Computed values

Within DFT (r2SCAN), In2RhS4 in Imma, #74 is found to have a unit-cell parameter a of 7.456 Å, a lattice constant b of 7.724 Å and a c-axis lattice parameter of 10.35 Å.
Zn substituting for In in Zr2PdCu3In2 in P-4m2 (1 in 8) was studied in DFT (r2SCAN), where its unit-cell parameter a equals 4.528 Å, its c-axis lattice parameter equals 6.442 Å, its average bond length at the dopant site (14 nearest neighbors) equals 2.904 Å and its volumetric strain based on volume per atom equals -1.188 %.
Au5In3 in Cmcm, #63 was studied in DFT (r2SCAN), where its unit-cell parameter a equals 8.088 Å, its lattice constant b equals 7.548 Å and its c-axis lattice parameter equals 10.73 Å.
GaTiZn in P-6m2, #187 was studied in DFT (r2SCAN), where its unit-cell parameter a equals 4.199 Å and its c-axis lattice parameter equals 2.959 Å.